Computed values

HSE06+D3 gives In7GaSe5S3 [P3m1] (under 4.5 GPa) a lattice constant a of 3.819 Å, a lattice constant c of 31.60 Å, a density of 5.677 g/cm³, a mean distance to the nearest neighbour of 2.531 Å, a shortest distance from Se to its first shell of neighbours of 2.576 Å and a longest distance from Se to its first shell of neighbours of 2.579 Å.